- SnGeTe$_3$ (space group P-31m): rVV10 density of states N(E) averaged over approximately E$_F$ ± 0.4 eV 0.420 states/eV per atom
- intermetallic EuIrSn$_2$ (space group Cmcm), (001) facet, t$_{film}$ = 3.7 Å: HSE06 (remark: doubtful) workfunction 4.20 eV
- intermetallic Fe$_3$Pt (space group P6$_3$/mmc), (0001) facet, t$_{film}$ = 6.4 Å: MEAM (force field) surface energy per unit area 2.32 J/m²
- intermetallic Ir$_7$Ni (space group Fm-3m), Zn$_{\mathrm{Ni}}$ center, 1-in-4 replacement: r2SCAN density of states N(E) averaged over approximately E$_F$ ± 0.4 eV 0.869 states/eV per atom, spin polarization ratio near the Fermi energy -14.70 %, net spin magnetic moment per cell 8.158 Bohr magnetons, largest local magnetic moment (spin contribution) 1.165 Bohr magnetons
- Mg2SnSiN4 (space group I-42m): PBEsol formation energy from the elements -0.79 eV/atom
- Sr$_2$CN$_2$ClBr (space group Cm), S$_{\mathrm{Cl}}$ center, 1-in-6 replacement: PBEsol net spin magnetic moment per cell 1 Bohr magnetons
- stannite CZGeS, B substituting for Zn, 1 out of 4: r2SCAN a 5.245 Å, lattice parameter c 10.51 Å, average bond length at the dopant site (4 nearest neighbors) 1.966 Å, ΔV$_{atom}$/V$_{atom}$ -2.390 %
- magnesium orthostannate (space group Cmc2$_1$): r2SCAN average volume per atom 10.6 Å³ per atom
- calcium lead telluride CaPb$_2$Te$_3$, (010) surface slab, approximately 10 Å thick, with Zn on the outermost Ca sites: WC E$_{vac}$ − E$_{CBM}$ 4.54 eV
- lanthanum manganese titanium germanide LaMnTiGe$_2$ (space group I-4m2), (100) facet, t$_{film}$ = 8.1 Å: BEEF-vdW (remark: doubtful) workfunction 4.06 eV
- Ti2Co7 (space group Fmmm), (001) surface, 5.8 Å film: r2SCAN (remark: doubtful) net spin moment 1.00 μB per atom
- Hf4ZnGa (space group P4/mcc), Si substituting for Ga, 1 in 4: r2SCAN energy of substitution -0.94 eV
- indium gallium phosphide In$_2$GaP$_3$ (space group Cm), Si$_{\mathrm{P}}$ center (site 1 of 6), 8.33% Si-doped: TASK calculated widest band gap in the vicinity of the Fermi level 1.696 eV, calculated HOMO-LUMO energy gap ΔE$_{HL}$ 0.000 eV
- intermetallic Sc$_3$RhAu$_2$ (space group P4/mmm), (101) facet, t$_{film}$ = 9.4 Å: r2SCAN workfunction 3.48 eV
- intermetallic Ca$_4$AuZn (space group P4/mmm): MACE-MPA-0 (machine-learned potential) stiffness matrix element C44 16.70 GPa, Voigt-Reuss-Hill Poisson ratio ν$_{VRH}$ 0.245, longitudinal sound speed in the polycrystalline material 3.522 km s⁻¹, v$_t$ (polycrystal) 2.047 km s⁻¹, elastic-constant Debye temperature T$_D$ 216.8 K
- cesium scandium mercury fluoride CsScHgF$_6$ (space group P312), O$_{\mathrm{F}}$ center, 16.7% O-doped: mTASK net spin magnetic moment per cell 1 Bohr magnetons, largest local magnetic moment (spin contribution) 0.847 Bohr magnetons
- mercury lead bromide HgPb$_2$Br$_4$ (space group C2/m): SOGGA m$_h$* (harmonic average over directions) 0.412 m0
- platinum zinc silicide Pt$_2$ZnSi$_2$ (space group C2/m), (110) facet, t$_{film}$ = 4.1 Å: PBEsol density of states N(E) averaged over approximately E$_F$ ± 0.2 eV 0.490 states/eV per atom
- intermetallic MnPtNi$_4$ (space group P2/m): rev-vdW-DF2 calculated E$_{gap}$ 0.00 eV
- intermetallic SrMg$_2$Zn$_2$ (space group I4/mmm), neutral N$_{\mathrm{i}}$ center, 25-atom supercell, elemental reference states: r2SCAN E$_f$ -0.86 eV
- Ca2Hf3O8 (space group C2/m), (110) surface, 5.5 Å film: MACE-MPA-0 (machine-learned potential) surface energy per unit area 1.01 J/m²
- gamma-magnesium orthogermanate, Si$_{\mathrm{O}}$ center, 1-in-32 replacement: DD-r²SCANH calculated widest band gap in the vicinity of the Fermi level 3.230 eV, calculated HOMO-LUMO energy gap ΔE$_{HL}$ 3.230 eV, net spin magnetic moment per cell 2 Bohr magnetons, largest local magnetic moment (spin contribution) 0.603 Bohr magnetons [expt.: Mg2GeO4 (spinel, Fd-3m): optical gap = 5.1 eV (film, spectroscopic ellipsometry)]
- intermetallic TaV$_2$Ru (space group F-43m), neutral Va$_{\mathrm{V}}$ center (next to 4 Ta and 4 V), 32-atom supercell, elemental reference states: HSE06 (remark: doubtful: it includes the strain energy of another functional's geometry) E$_f$ 1.91 eV
- intermetallic BaAg$_2$Sn$_2$ (space group I4/mmm), (100) facet, t$_{film}$ = 9.6 Å: r²SCAN+SOC workfunction 3.73 eV
- intermetallic Zr$_2$Co$_2$Au (space group P4/mbm), (100) facet, t$_{film}$ = 10.3 Å: SevenNet-l3i5 (machine-learned potential) surface energy per unit area 1.72 J/m²
- VPd2Ag (space group P4/mmm), Pt substituting for Pd, 1 in 16: HSE06 density of states N(E) averaged over approximately E$_F$ ± 0.4 eV 0.621 states/eV per atom
- strontium copper selenide SrCu$_2$Se$_2$ (space group P-3m1), (11-20) facet, t$_{film}$ = 6.2 Å: HSE06 calculated E$_{gap}$ 1.88 eV
- ZnWO4 (space group P2/c), S substituting for O (2-fold site), 1 in 16: r²SCAN+D3(BJ)-ATM (remark: doubtful: it includes the strain energy of another functional's geometry) energy of substitution 3.71 eV
- ordered InP$_{0.25}$Sb$_{0.75}$ (space group R3m), neutral Sb$_{\mathrm{i}}$ center, 32-atom supercell, elemental reference states: r2SCAN (remark: doubtful: a label or description may not fit the structure that was computed) E$_f$ 2.28 eV
- intermetallic Zr$_2$NbRh (space group P4/mmm), Ni$_{\mathrm{Rh}}$ center, 1-in-8 replacement: PBEsol density of states N(E) averaged over approximately E$_F$ ± 0.4 eV 0.967 states/eV per atom
- Ti$_3$B$_3$N (space group Cmcm), (001) facet, t$_{film}$ = 7.5 Å: HISS calculated E$_{gap}$ 0.00 eV
- PbCd5Se6 (space group R3), As substituting for Se (site 2 of 4), 1 in 24: PBEsol energy of substitution 1.60 eV